hexagonal GeSb$_4$Te$_7$
functional: r2SCAN+rVV10
a-axis lattice constant: 4.275 Å
c lattice constant: 24.09 Å
density: 6.326 g/cm3
⟨d$_{NN}$⟩: 3.010 Å
shortest Sb–X distance (X in the first shell): 2.998 Å
maximum first-shell bond length around antimony: 3.178 Å
experimental value: a = 4.21, c = 23.65 Å (hexagonal), density 6.503 g/cm³ (trigonal, calculated from lattice parameters)

ZrNi$_2$Sb (space group Fm-3m)
functional: LDA (VWN)
N(E) within ~0.2 eV of E$_F$: 0.373 states/eV per atom
Fermi velocity averaged over the Fermi surface: 6.005 10⁵ m/s

half-Heusler ErNiBi (space group F-43m)
functional: DFT (PBEsol)
volume: 21.7 Å³/atom

Sr$_2$CaMgCu$_4$As$_4$ (space group C2/m)
functional: DFT (r2SCAN)
formation energy from the elements: -0.80 eV/atom

EuSrTi$_2$O$_6$ (space group I-42m), external pressure of 4 GPa
functional: DFT (PBEsol)
N(E) within ~0.2 eV of E$_F$: 1.038 states/eV per atom
spin polarisation near the Fermi level: 86.67 %
max. atomic spin moment m$_s$: 6.425 Bohr magnetons

Bi$_2$RuAlO$_6$ (space group R-3m), keeping the Bi$_2$RuFeO$_6$ lattice
functional: rSCAN
N(E) within ~0.2 eV of E$_F$: 0.298 states/eV per atom
spin polarisation near the Fermi level: -100 %
max. atomic spin moment m$_s$: 0.790 Bohr magnetons

Y$_3$RhPd$_2$Ga$_3$ (space group P-62m)
functional: HISS+SOC
computed E$_g$: 0.00 eV

LuGe$_3$ (space group Cmcm)
functional: AM05
remark: doubtful: it includes the strain energy of another functional's geometry
formation energy from the elements: -0.46 eV/atom

W$_2$Co$_3$PtNi$_2$ (space group Pmm2), -0.75% [001] uniaxial strain
functional: DFT (PBEsol)
volume: 12.0 Å³/atom

zircon-type GdVO$_4$
functional: hybrid DFT (HSE06)
computed E$_g$: 4.44 eV

Pt$_4$GeTe$_5$ (space group R-3m)
functional: DFT (r2SCAN)
volume: 22.0 Å³/atom

BeZn$_4$S$_3$Se$_2$ (space group I-4m2)
functional: DFT (PBEsol)
formation energy from the elements: -0.77 eV/atom